Simulation summary

ZrNiGe [P63mc], (11-20) surface, 8.1 Å film by r²SCAN -> density of states within about 0.2 eV of the Fermi level 0.506 states/eV per atom
Ca2RuZn6 [#164] by r²SCAN -> density of states within about 0.2 eV of the Fermi level 0.393 states/eV per atom
Sc3NiCu2(010) surface [#65], 20.2-Å-thick slab by LDA -> density of states within about 0.2 eV of the Fermi level 0.822 states/eV per atom
FeCo3Ni2(110) surface [#12], 9.6-Å-thick slab by HSE12s (remark: doubtful: the run may have ended in a false, metastable or unconverged electronic or spin state) -> density of states within about 0.2 eV of the Fermi level 0.132 states/eV per atom, spin polarisation near the Fermi level 44.44 %, largest spin moment on one atom 3.408 μB
Ti3Ga(111) surface [#221], 9.2-Å-thick slab by HSE -> density of states within about 0.2 eV of the Fermi level 0.835 states/eV per atom
La2Mn2CGe2(010) surface [#12], 4.1-Å-thick slab by r²SCAN -> density of states within about 0.2 eV of the Fermi level 0.641 states/eV per atom, spin polarisation near the Fermi level 15.56 %, largest spin moment on one atom 3.404 μB
Sn2SiGe3 [#119] by GGA-PBEsol -> density of states within about 0.2 eV of the Fermi level 0.041 states/eV per atom, shear modulus (Hill average) 36.14 GPa, Young's modulus (Hill average) 90.19 GPa, elastic constant C11 111.1 GPa, elastic constant C12 26.91 GPa, elastic constant C13 41.52 GPa
LaIr2Al3(110) surface [#63], 12.3-Å-thick slab by N12 -> density of states within about 0.2 eV of the Fermi level 0.594 states/eV per atom
SrAg2SbAs [#129] by LDA (remark: doubtful) -> density of states within about 0.2 eV of the Fermi level 0.420 states/eV per atom
BaCuSn2(001) surface [#63], 9.2-Å-thick slab by vdW-DF-C09 -> density of states within about 0.2 eV of the Fermi level 0.556 states/eV per atom
Ni6Zn8Ga(10-11) surface [#148], 11.1-Å-thick slab by GGA-PBEsol -> density of states within about 0.2 eV of the Fermi level 0.525 states/eV per atom
HfTi2O, (100) film, about 9 Å thick (on the ordered crystal's own axes), with Mo for the outermost Ti by mBEEF -> density of states within about 0.2 eV of the Fermi level 0.670 states/eV per atom
BaAu2GaGe [P4/nmm] by HSE -> density of states within about 0.2 eV of the Fermi level 0.357 states/eV per atom
Mn2Co3Al(010) surface [#65], 11.9-Å-thick slab by GGA-PBEsol -> density of states within about 0.2 eV of the Fermi level 0.766 states/eV per atom, spin polarisation near the Fermi level 24.19 %, largest spin moment on one atom 3.007 μB
Rh3Sn [#194] by OFR2 -> density of states within about 0.2 eV of the Fermi level 0.827 states/eV per atom
Ba3Ni2O6(101) surface [#139], 7.6-Å-thick slab by GGA-PBEsol -> density of states within about 0.2 eV of the Fermi level 0.461 states/eV per atom, spin polarisation near the Fermi level 2.01 %, largest spin moment on one atom 0.754 μB
BaNi2Si [#194] by r²SCAN+rVV10 -> density of states within about 0.2 eV of the Fermi level 0.698 states/eV per atom
Hf3Ru2Ni(110) surface [#123], 11.3-Å-thick slab by GGA-PBEsol -> density of states within about 0.2 eV of the Fermi level 0.767 states/eV per atom
Ca3Mg2Al7 [C2/m], (100) surface, 9.2 Å film by r²SCAN (remark: doubtful) -> density of states within about 0.2 eV of the Fermi level 0.420 states/eV per atom
V4W5(001) surface [#12], 13.0-Å-thick slab by r²SCAN -> density of states within about 0.2 eV of the Fermi level 0.783 states/eV per atom
PtNb2S6 [#12], 2D sheet, 1L by r²SCAN+rVV10 -> density of states within about 0.2 eV of the Fermi level 0.134 states/eV per atom
La2RuCo3 [P63/mmc], (10-10) surface, 13.3 Å film by r²SCAN -> density of states within about 0.2 eV of the Fermi level 0.804 states/eV per atom, spin polarisation near the Fermi level -25.02 %, largest spin moment on one atom 1.839 μB
NpPt [Cmcm], (010) surface, 5.1 Å film by LDA -> density of states within about 0.2 eV of the Fermi level 4.481 states/eV per atom, spin polarisation near the Fermi level 85.30 %, largest spin moment on one atom 3.561 μB
Sr2RhGa6, (10-10) surface slab, thickness ≈ 10 Å, indices referred to the ordered cell, Sn substituted for the outermost Ga by vdW-DF-cx -> density of states within about 0.2 eV of the Fermi level 0.399 states/eV per atom
SrScAs [#139] by r²SCAN -> density of states within about 0.2 eV of the Fermi level 1.068 states/eV per atom
Au4Zn(10-11) surface [#166], 7.5-Å-thick slab by GGA-PBEsol -> density of states within about 0.2 eV of the Fermi level 0.338 states/eV per atom
Fe4Rh5Cu(101) surface [#123], 11.7-Å-thick slab by r²SCAN -> density of states within about 0.2 eV of the Fermi level 0.441 states/eV per atom, spin polarisation near the Fermi level -47.58 %, largest spin moment on one atom 3.514 μB
TiRuRhZn, (110) surface slab, around 8 Å in thickness by r²SCAN -> density of states within about 0.2 eV of the Fermi level 0.565 states/eV per atom
Ti2Sn3SSe9 [#8], 2D sheet, 2-layer stack by LDA -> density of states within about 0.2 eV of the Fermi level 0.253 states/eV per atom
MgScPtAu(110) surface [#216], 9.2-Å-thick slab by r²SCAN+SOC -> density of states within about 0.2 eV of the Fermi level 0.494 states/eV per atom
YCo2AlC(100) surface [#63], 3.8-Å-thick slab by HSE12s (remark: doubtful) -> density of states within about 0.2 eV of the Fermi level 0.378 states/eV per atom
Mg2Ga(10-11) surface [#194], 10.6-Å-thick slab by r²SCAN -> density of states within about 0.2 eV of the Fermi level 0.374 states/eV per atom